Q: What does DFT (r2SCAN) give for orthorhombic MgSnAsP (space group I2_12_12_1)?
A: The cell volume per atom is 26 Å^3/atom.

Q: What does PBE0 give for corundum-type gallia?
A: The magnetization M is 0.0 μ_B/atom.

Q: What does Boltzmann equation in r2SCAN give for high-pressure clinoenstatite (magnesium metasilicate)?
A: The off-diagonal share of the lattice thermal conductivity at room temperature from r2SCAN Boltzmann transport is 4.59 %, the κph anisotropy ratio (max/min, 300 K, r2SCAN-BTE) is 2.04, the minimum principal component of κph(300 K) from the BTE at the r²SCAN level is 9.28 W/(m K), the mean relative phonon linewidth at room temperature (BTE, r2SCAN) is 0.96 % and the r²SCAN-calculated mean κph at room temperature is 12.59 W/(m K).
In experiments on MgSiO3 (enstatite, Pbca), the thermal conductivity is 4.34 W/(m K) (293 K).

Task: estimate the r2SCANh result for triclinic Bi14MoO24 (space group P1).
Answer: calculated band gap Eg 3.9 eV

Task: estimate the HSE06+D3 result for rhombohedral CdGaPS (space group R3m).
Answer: calculated band gap Eg 2.3 eV

Task: estimate the r2SCAN, of the electrons alone, at long wavelengths result for monoclinic InTeS (space group P2_1/c).
Answer: birefringence 0.487 and n 3.318

Q: What does HSEsol give for rhombohedral ZnAlSbTe (space group R3m)?
A: The E_form is -0.4 eV atom⁻¹.

Task: estimate the DFT (r2SCAN) result for a (10-14)-oriented surface of rhombohedral TmIn(BO3)2 (space group R-3).
Answer: γ_surf 0.9 J/m2

Q: What does hybrid DFT (HSE06) give for cubic Ca2Ta2O7 (calcium pyrotantalate) (space group Fd-3m)?
A: The εs is 60.
Experimentally, Ca2Ta2O7 (monoclinic weberite polytype) has a static permittivity of 22.6 (ceramic, microwave frequency, corrected for porosity).

Q: What does DFT (r2SCAN) give for tetragonal Hf5Ru3 (space group P4/mmm)?
A: The magnetization M is 0.0 μ_B/atom.

Q: What does Meep, on r2SCAN give for FeB-type hafnium monosilicide (space group Pnma)?
A: The image contrast of the mask's dense lines is 94.2 % and the mask ΔBF between two pitches is 6.3 nm.

Q: What does Ziman's formula (on r2SCAN's electron-phonon coupling, with PBEsol's spin-orbit correction) give for orthorhombic Hf2ZrGaC (space group Cmcm)?
A: The d ln ρe-ph/dT at room temperature (r2SCAN, SOC-corrected where applicable) is 0.375 % per K.